TiAlN2 (I41/amd, #141), point defect O_i, most stable site, O takes a site of N and pushes that atom out, O next to 2 Al and 3 Ti and 1 N, host N displaced off the lattice sites, O taken from H2O with release of H2 / RPBE on rescaled r2SCAN geometries (remark: not checked against measurements) / heat of solution without zero-point correction: 3.16 eV / E_sol incl. r2SCAN ZPE: 2.95 eV
perovskite CaTiO3 with 6 Hf for Ti in 8 formula units, one quasi-random cell, stress-free, space group P1, pseudocubic axes a ≤ b ≤ c / LDA (remark: not checked against measurements; includes local shifts around the defects) / mean Ti polar displacement ⟨ua⟩: 0.013 Å / average polar displacement of Ti along b: 0.001 Å / mean Ti polar displacement along the c axis: 0.118 Å